Task: estimate the CCSD(T)//PBE0-D3(BJ) result for the gas-phase reaction ZrMe(NMe2)3 → Zr(NMe2)3 + Me (remark: not checked against measurements).
Answer: bond dissociation enthalpy at 298 K 305.8 kJ/mol

Task: estimate the a collision-limit estimate on ωB97M-V//PBE0-D3(BJ) result for the gas-phase reaction ReCp(CO)2(OH2) → ReCp(CO)(OH2) + CO (remark: not checked against measurements).
Answer: log10 of an upper bound on the high-pressure rate constant in s⁻¹ (200 °C) -8.8, log10 of an upper bound on the high-pressure rate constant in s⁻¹ (300 °C) -4.1 and log10 of an upper bound on the high-pressure rate constant in s⁻¹ (400 °C) -0.7

Task: estimate the PW6B95-D3(BJ)//ωB97X-D3(BJ) result for the oxidative addition MoBr4(g) + SiH4(g) → MoH(SiH3)Br4(g) (remark: the same calculation in ωB97M-V missed its lab check on transition metals' reaction enthalpies; a species has a lower, rearranged form).
Answer: reaction enthalpy at 298 K 110.8 kJ/mol

Q: What does r²SCAN give for GaN [P63mc] (wurtzite structure, in tension along [10-10], other stresses relaxed)?
A: The shortest Ga-N distance (among the unstrained crystal's neighbours, at the highest stress) is 1.95 Å and the longest Ga-N distance (among the unstrained crystal's neighbours, at the highest stress) is 2.20 Å.

Q: What does transition-state theory on rev-vdW-DF2//r2SCAN+rVV10 give for the reaction N-MoF5* + NH3 → N-MoF4(NH2)* + HF (co-reactant's ligand exchange; following N-H* + MoF6 → N-MoF5* + HF; the grafted Mo is bonded to one N of the surface; one surface proton has also moved) on β-phase Si3N4(0001) with surface group densities of 6.0 nm⁻² (NH2) and 6.0 nm⁻² (NH) (1.50 nm² cell) (remark: r2SCAN+rVV10 missed its lab check on barriers; the products lie above the transition state; the saddle may be that of another motion)?
A: The log10 of the rate constant of crossing the barrier in s⁻¹ (from the adsorbed state, 300 °C) is 4.9 and the log10 of the rate constant of crossing the barrier in s⁻¹ (from the adsorbed state, 400 °C) is 5.7.

Q: What does RPBE//r2SCAN+rVV10 give for the removal of one surface atom as ZrCl4(g) on HCl-dosed m-ZrO2(-111), initially clean, at an uptake of 3.0 HCl nm⁻² (1.33 nm² cell) (remark: not checked against measurements; an upper bound)?
A: The removal energy (at the easiest site found, with any ligands taken from the surface) is 2.01 eV.

Task: estimate the rev-vdW-DF2 result for the decomposition of *COH to *OH and *C over IrSi(011) with Si termination (axis convention b < a < c).
Answer: C-O distance in the transition state (breaking bond) 1.75 Å, magnitude of the transition state's imaginary frequency (rigid slab) 358 cm-1, net Bader charge on the adsorbate in the transition state -0.72 e and zero-point correction to the forward barrier -0.08 eV

Task: estimate the HSE result for Cu substitutional at the Mo site of freestanding single-layer 2H-MoTe2 (remark: the defect holds the carrier little better than the perfect sheet does; such values missed their lab check).
Answer: transition level above valence band (-1/-2) 1.57 eV, transition level below conduction band (-1/-2) 0.00 eV and transition level relative to the vacuum level (-1/-2) -3.64 eV

Task: estimate the r²SCAN result for an In atom (bonded to 5 O; 3.88 Å from the defect) at an O vacancy (charge +2; the missing O was bonded to 2 In and 1 Ga; nearest metals Ga at 1.9 Å, In at 2.2 Å, In at 2.2 Å, In at 3.4 Å and In at 3.8 Å) in amorphous multicomponent oxide with In, Ga and Zn cations in a mole ratio of 3:1:1 (remark: such values missed their lab check, which had only other elements; a learned potential made the glass; includes a lasting rearrangement of the glass).
Answer: quadrupole coupling C_Q of ¹¹⁵In 228 MHz and field-gradient asymmetry η 0.79

Task: estimate the r2SCAN+rVV10 result for the reaction Si-N + H2O → Si-OH + H-N of one molecule with one Si-N bond in Si4O5N2 (amorphous) (mean over 3 typical bonds) (remark: barely checked against measurements; a learned potential made the glass; probably about 0.2 eV too low, to judge by coupled cluster on molecules; at some sites the attacked bond doesn't fully break; at some sites a higher saddle may lie on the way).
Answer: transition-state energy (relative to the free gas and the empty glass) 1.34 eV

Q: What does r2SCAN-D4/SMD//B3LYP-D4 give for the aqueous cleavage of the Si-F bond of Si(OSiH3)3-F (a cluster model of fluorinated SiO2) by water (helped by HF) (3 further explicit waters, etchant at 1 mol/L, an alternative to the lowest path found, associative path) (remark: this method missed its lab check)?
A: The Gibbs energy barrier at 25 °C (largest rise from the reactants or any minimum reached first) is 77.2 kJ/mol.

Q: What does r²SCAN give for oxygen vacancy near the a-HfO2/a-In2O3 interface (6.5 Å into the amorphous In2O3 from interface 1, total charge +2, reaction: H in the O vacancy + H on a nearby anion → the vacancy + H2) (remark: one path at one site in one model; the reactants have a lower arrangement; not checked against measurements)?
A: The forward barrier is 0.86 eV.

Q: What does HSE give for Ge_Al in wurtzite aluminum nitride [#186] (net spin 0 μB at charge +1 and 1 μB at charge 0) (remark: one charge is never the lowest (negative U); such values missed their lab check)?
A: The relaxation energy (charge +1, from the geometry of charge 0) is 1.54 eV, the Huang Rhys factor (charge +1, from the geometry of charge 0) is 30, the effective phonon energy (charge +1, along the +1/0 configuration coordinate) is 47 meV, the effective phonon energy (charge 0, along the +1/0 configuration coordinate) is 42 meV and the emission width at 0 K (hole capture at charge 0) is 0.68 eV.

Q: What does r²SCAN give for F on O's site in amorphous In-Ga-Zn oxide (In:Ga:Zn = 1:2:1) (remark: a learned potential made the glass; not checked against measurements; the sites that gave a value needn't be typical)?
A: The standard deviation over sites of the reaction energy of filling the O vacancy (from ½F2, charge 0 when empty and +1 when filled, Fermi level at the conduction band minimum) is 0.39 eV and the standard deviation over sites of the reaction energy of filling the O vacancy (from ½F2, charge +2 when empty and +1 when filled, Fermi level at the conduction band minimum) is 0.42 eV.

Task: estimate the HSE06 (partly with r2SCAN force constants) + T-matrix and Boltzmann transport result for Al_C in 3C-silicon carbide (charge +3, 2 unpaired electrons, Al relaxed off the site, like an interstitial beside a vacancy, no free-carrier scattering, 1e20 defects/cm³) (remark: the same calculation in r2SCAN missed its lab check on dopants that give free carriers; the defect's scattering is probably a little low; leaves out scattering by the defect's spin or reorientation; from a small supercell, whose images affect the defect strongly).
Answer: mean phonon-defect scattering rate (2 THz) 1.1 ns⁻¹, mean phonon-defect scattering rate (3 THz) 8.3 ns⁻¹, mean phonon-defect scattering rate (4 THz) 64 ns⁻¹, mean phonon-defect scattering rate (6 THz) 280 ns⁻¹, mean phonon-defect scattering rate (8 THz) 210 ns⁻¹ and mean phonon-defect scattering rate (12 THz) 180 ns⁻¹

Task: estimate the r²SCAN result for an extra In atom in amorphous SiO2 (charge +3, Fermi level at mid-gap, mean over cells' lowest sites) (remark: not checked against measurements; a learned potential made the glass).
Answer: solution energy (against bulk In) 6.62 eV and solution energy (against a free In atom) 4.23 eV

Task: estimate the r²SCAN result for wurtzite Al0.75Sc0.25N with Gd on 4.17% of the cation sites (stress-free, one quasi-random Al34Sc12Gd2N48 cell) (remark: not checked against measurements).
Answer: lattice constant a 3.253 Å and lattice constant c 5.048 Å

Task: estimate the ωB97M-V//PBE0-D3(BJ) result for the gas-phase reaction Ir(MeCp)(chd) → Ir(MeCp) + chd (chd: 1,3-cyclohexadiene) (remark: not checked against measurements).
Answer: reaction enthalpy at 298 K 456.4 kJ/mol

Q: What does scalar-relativistic MP2 give for the Re–Re pair (neutral atoms, isolated) (lowest electronic state found, relative to the separate atoms) (remark: not checked against measurements; lacks spin-orbit coupling, which matters here; less sure, as one determinant describes the pair poorly)?
A: The interaction energy (1.2 Å apart) is 99.30 eV.

Task: estimate the r2SCAN+rVV10 result for polar o-phase (Pca21) HfO2 containing uncompensated O vacancies at a site concentration of 3.12% ((001) film at 0% biaxial strain, Hf32O62 cell, uniform polarization reversal with the polar and spacer layers swapping roles).
Answer: mean travel of the anions relative to the cations 0.577 Å and effective charge of an anion over its travel -2.01 e

Task: estimate the transition-state theory on r2SCAN+rVV10 result for the reaction Ru(tmm)(CO)3 → Ru(tmm)(CO)2* + CO (Ru(tmm)(CO)3 = tricarbonyl(trimethylenemethane)ruthenium) on wz-CoO(0001) with 5.7 bridging OH nm⁻², as a model of the native oxide on cobalt (1.40 nm² cell, gas at 10 Pa) (remark: this method missed its lab check on sticking probabilities; a lower path may exist).
Answer: log10 of the prefactor of the reaction from the adsorbed state in s⁻¹ (250 °C) 12.6 and log10 of the rate constant of the reaction from the adsorbed state in s⁻¹ (250 °C) -0.4

Q: What does GGA-PBEsol give for Ni at the coincidence interface between Cu(111) and bcc Ta(110) (one solute atom per 0.78 nm², matched at 14:10 surface cells, rotated by 10.2°, Ta strained by 3.1% and -2.7%) (remark: the same calculation in r2SCAN missed its lab check; an idealized interface, with no sites tried inside the Ta; the conductor would break within itself first)?
A: The Rice-Wang change in the work of separation per solute atom (negative if embrittling) (solute on the Cu fracture surface) is 0.31 eV.

Task: estimate the r2SCAN+rVV10 result for the reaction [C4H10O3P]* + HfCl4 → Cl* + [C4H10O3P]HfCl3* at a full inhibitor layer of butylphosphonic acid (bound by BuPO3H2 → PC4H10O3* + ½ H2; 5.4 per nm²) on pristine Cu(111) (1.48 nm² cell) (remark: not checked against measurements; a higher saddle may lie on the way; an inhibitor lifts off the surface, over an unknown barrier; includes a rearrangement of the surface; the top may be a constrained point on the way into the layer).
Answer: transition-state energy (relative to the separated reactants) 0.43 eV

Q: What does HSE06 ΔSCF on r2SCAN geometries give for an O atom (neighbours Zn at 2.04 Å (which has 4 O), In at 2.06 Å (4 O), In at 2.13 Å (4 O); 1.87 Å from the defect) at an O vacancy (charge +2; the missing O was bonded to 4 In; nearest metals In at 2.1 Å, In at 2.2 Å, In at 2.4 Å, In at 2.8 Å and Zn at 3.0 Å) in amorphous InZnO_x (In/Zn = 1/2) (remark: not checked against measurements; a learned potential made the glass; includes a lasting rearrangement of the glass; without the cell's charged background, about 0.2 eV higher per unit of positive charge)?
A: The core-level O 1s binding-energy shift (relative to its element's mean in the defect-free film) is 0.50 eV.

Task: estimate the ωB97M-V//ωB97X-D3(BJ) result for dissociative electron attachment to gas-phase Ni(CO)2(PF3) producing Ni(CO)2⁻ and PF3 (remark: not checked against measurements; the double hybrid and the other functionals disagree).
Answer: thermochemical threshold energy at 0 K 0.78 eV

Q: What does RPBE//r2SCAN+rVV10 give for the removal of one surface atom as GeBr2(g) on HBr adsorbed on clean Ge(100)-p(2×2) with tilted dimers, 1.6 molecules nm⁻² (1.28 nm² cell) (remark: not checked against measurements; an upper bound)?
A: The removal energy (at the easiest site found, with any ligands taken from the surface) is 2.36 eV.

Task: estimate the ωB97X-D3(BJ) result for gaseous SiH2(CF3)⁻ (singlet, anion of: dihydrido(trifluoromethyl)silicon).
Answer: Hirshfeld charge on the Si atom -0.30 e, Hirshfeld charge on each H atom -0.14 e and Hirshfeld charge on the trifluoromethyl ligand -0.41 e

Task: estimate the optB88-vdW//rev-vdW-DF2 result for NO adsorbed on Si-terminated C54-TiSi2(111) (remark: the same calculation in rev-vdW-DF2 missed its lab check).
Answer: adsorption energy (negative if bound) -2.69 eV and formation energy (against NH3(g), H2O(g) and H2(g)) 1.41 eV

Q: What does r2SCAN ΔSCF on r2SCAN+rVV10 geometries give for a surface O atom (bonded to 3 Ga; 2.8 Å below the surface's top heavy atom) of clean amorphous InGaZnO4 (remark: its lab check passed, but had no case like this; one small patch, and a learned potential made the glass)?
A: The core-level O 1s binding energy (from the vacuum level, calibrated to one measured line) is 535.98 eV, the core-level O 1s binding-energy shift (relative to the substrate's own line) is -0.05 eV, the initial-state part of the O 1s shift (relative to the substrate's own line) is -0.31 eV and the final-state (screening) part of the O 1s shift (relative to the substrate's own line) is 0.26 eV.

Task: estimate the HSE06-D3(BJ)//r2SCAN+rVV10 result for the reaction SiH4(g) + Cl* → SiH3* + HCl(g) (exchange with a surface group; the two bonds swap partners) at a surface Ge atom next to Ge on Si(001)-(2×1)-Cl surface (2.36 nm² cell) (remark: not checked against measurements; includes a rearrangement after desorption; other bonds change too).
Answer: desorption energy of the gaseous product -0.12 eV

Q: What does ωB97M-V//ωB97X-D3(BJ) give for the gas-phase dissociative electron attachment e⁻ + NbCl4(SMe) → NbCl3(SMe) + Cl⁻ (remark: not checked against measurements)?
A: The thermochemical threshold energy at 0 K is -0.79 eV.

Q: What does r2SCAN + harmonic transition-state theory give for a Si dangling bond (backed by three Si) near the interface of HfO2 on Si(001) (0.6 Å into the Si from interface 1, the upper (001) face of Si against HfO2, total charge 0, reaction: Si• + H2 → Si-H + H) (remark: one path at one site in one model; the released atom ends up bonded, not free; only H's modes are counted; no tunnelling; the same calculation in HSE06 missed its lab check)?
A: The kinetic isotope effect on the forward rate, hydrogen over deuterium (at 125 °C) is 4.7, the kinetic isotope effect on the forward rate, hydrogen over deuterium (at 400 °C) is 2.8, the kinetic isotope effect on the reverse rate, hydrogen over deuterium (at 125 °C) is 2.7 and the kinetic isotope effect on the reverse rate, hydrogen over deuterium (at 400 °C) is 1.9.